DFT results

According to PET-OMat-S (machine-learned potential), Pr2CuNi3B4 (C222) has an energy of formation of -0.25 eV per atom.
According to DFT (PBEsol), SrCa$_3$Te$_2$S$_2$ (Cmmm, no. 65) (under biaxial strain of -0.75% in the (001) plane) (remark: without LO-TO splitting) has a top optical phonon of 267 cm⁻¹.
According to optB88-vdW, Cu2ZnPbSe4 (I-4) (at 4 GPa) has a density of states within about 0.2 eV of the Fermi level of 0.245 states/eV per atom.
According to DFT (r2SCAN), Ta$_2$W$_3$Nb$_2$ (R$\bar{3}$m, no. 166) has a calculated band gap of 0.00 eV.